Calculated properties

compound; space group; method; remark; theoretical energy band gap [eV]; experiment
Cs5P5Se12; P-4; HSE06; -; 2.40; optical gap 2.17 eV (approximate absorption edge)
chalcopyrite LiGaTe2; I-42d; AM05; -; 1.74; band gap 2.31 eV (chalcopyrite)
rock-salt SnTe; Fm-3m; B3LYP; -; 0.98; band gap 0.3 eV (rock-salt, 0 K, direct)
wolframite-type MnMoO4; P2/c; PBE+D3; D3 may have made this false; 0.74; -